DFT results

* Sc-Ir-Ni-Pt compound Sc2IrNiPt2 (C2/m, no. 12): PET-OMat-S (machine-learned potential) elastic Debye temperature 322.5 K
* Al4Hf2ZrC6 (R3m), N substituting for C (site 2 of 6), 1 in 24: r2SCAN density of states within about 0.4 eV of the Fermi level 0.093 states/eV per atom